Task: estimate the PBEsol result for the (001) surface of Ga2Al2SiO8 in C2/m, no. 12 (film 14.9 angstroms in thickness).
Answer: surface energy per unit area 1.8 J/m2

Task: estimate the r2SCAN result for the (110) surface of RuRhAl2 in P4/mmm, no. 123 (film 8.4 angstroms in thickness).
Answer: mean density of states in a window of roughly ±0.2 eV centred on EF 0.536 states/eV per atom